Calculated properties

1. S-site-doped 2H-WS2 (P63/mmc) with an atomic ratio As/(S + As) of 2.08% (7.7×10²⁰ cm⁻³), non-SOC calculation, bulk layered phase, ordered array of charge-neutral dopants, undoped lattice constants from r2SCAN+rVV10: HSE06 on r2SCAN+rVV10 geometries (remark: not checked against measurements) VBM energy of the doped crystal relative to the pristine VBM, after alignment at the host cores 0.122 eV, Bloch character retained by the valence band edge 97 %, proportion of the VBM wavefunction residing on As 2.2 %, ΔE_CBM (doped minus undoped, host cores aligned) 0.026 eV, spectral weight P_Km(k) of the conduction band edge state 99 %, As character of the CBM 0.2 %
2. monoclinic hafnium dioxide in No. 14, Si_Hf center, spin-polarized, total moment 0 μB at charge state 0 and 1 μB at charge state -1, not the lowest-energy structure but a metastable one at charge state 0: r2SCAN mass-weighted structural difference ΔQ = (Σ m_i ΔR_i²)^½ between charge states 0 and -1 6.29 amu^½ Å, maximum ionic displacement between the 0 and -1 charge states 0.68 Å
3. neutral Zn atom interacting with a neutral Hg atom in vacuum, lowest potential curve found, separated-atom asymptote set to zero: scalar-relativistic LDA (remark: not checked against measurements) two-body interaction energy at 0.8 Å separation 500.5 eV, two-body interaction energy at 0.9 Å separation 309.0 eV, two-body interaction energy at 1 Å separation 195.8 eV, two-body interaction energy at 1.1 Å separation 125.6 eV, two-body interaction energy at 1.2 Å separation 80.48 eV, two-body interaction energy at 1.3 Å separation 51.78 eV
4. clean, 2×1-reconstructed (001) face of silicon, band of the bend of SiH bonded to two Cl and Ge (the lower in wavenumber of 2 such; one mode per cell) at the reacting site after the step SiH2Cl2(g) → SiHCl2* + H* (at neighbouring atoms of two dimers in one row (bare Ge and bare Ge)), A_cell = 2.4 nm²: r2SCAN+rVV10 (remark: the product may have lower forms) vibrational frequency in the harmonic approximation 730 cm^-1, harmonic band position after H → D exchange 553 cm^-1